| Crystal | System | Theory | Remark | log10 γ (reaction probability per gas-phase collision with the surface, no blocking by the layer, 300 °C) |
|---|---|---|---|---|
| NH3* → NH2* + H* on Cp-precovered Mo(321) (2.4 Cp/nm²) | periodic surface cell of 1.67 square nanometres | harmonic transition-state theory on r2SCAN+rVV10//rev-vdW-DF2 | the same calculation in rev-vdW-DF2 missed its lab check on clean surfaces' barriers; the layer has a lower arrangement that the search missed; any barrier to entering the layer is left out | -1.7 |